DFT results

A neutral missing arsenic atom (v_As) (site 5 of 5) in In6AlAs5Sb2 [P1] (28-atom cell) was studied in SG4, where its calculated occupied-unoccupied gap equals 0.000 eV. A neutral missing molybdenum atom (v_Mo) (site 1 of 4) in ordered MoS1.5Te0.5 [Pmm2] (24-atom cell) was studied in DFT-HSE06, where its calculated occupied-unoccupied gap equals 0.000 eV.